Simulation summary

Fe5Pt4Pd(110) surface [P4/mmm, No. 123], thickness t = 3.8 Å by DFT (PBEsol) → magnetic moment 1.79 μB/atom
Ag4Al3 [Cm], (010) surface, 7.4 Å film by DFT (PBEsol) → surface energy 1.12 J/m2
PtAu2Cu4 [I4/mmm, No. 139] by SOGGA → density of states within about 0.4 eV of the Fermi level 0.344 states/eV per atom
YPd2Zn4 [P42/mnm, No. 136], neutral Va_{Pd} center, vs. pure elements, 28 atoms/cell by DFT (r2SCAN) → formation energy 1.77 eV
BaPd2AsBi [Fmmm, No. 69] by DFT (r2SCAN) → calculated band gap 0.00 eV
LaAgO(100) surface [P4/nmm, No. 129], thickness t = 10.0 Å by HISS+SOC → ionization potential 2.35 eV
La2YNi2B2N3(100) surface [I4/mmm, No. 139], thickness t = 3.6 Å by HISS → work function 2.68 eV
Sc6Ir5Pt [Cmmm], (010) surface, 6.6 Å film by mBEEF → work function 4.33 eV
ordered Ba0.5Sr0.5Al2O4 [Imm2, No. 44], neutral O_{i} center, vs. pure elements, 28 atoms/cell by SevenNet-l3i5 (machine-learned potential) → formation energy 1.35 eV
TaSi3C4 [Amm2, No. 38], Nb_{Ta} center, 1 in every 4 substituted by MS-B86bl → density of states within about 0.4 eV of the Fermi level 0.269 states/eV per atom
Ru3PtGeSi3, (110) thin film, about 11 Å thick, with gallium in place of the outermost silicon by DFT (LDA) → work function 5.03 eV
Zr2TiRh3 [Immm] by hybrid DFT (HSE06) → density of states within about 0.2 eV of the Fermi level 0.347 states/eV per atom